Computed values

formula & system & theory & remark & coverage at saturation, defined by site exhaustion or by further molecules gaining over 0.5 eV less than the first [molecules per nm²] \\
\hline
amorphous SiO2 with 4.1 OH per nm² & inhibitor layer of p-toluidine (bound by toluidine + OH* → C7H8N* + H2O), 1.45 nm² cell & rev-vdW-DF2//r2SCAN+rVV10 & r2SCAN+rVV10 missed its lab check on layers' densities and losses; one patch of a glass that a learned potential made; the full layer is unfavourable at 200 °C and 100 Pa; the slab has a lower form; this layer may not form & 3.4 \\